Calculated properties

We ran PBEsol on elpasolite-type Cs₂AgInF₆ and found that its mean atomic volume is 18 Å³/atom.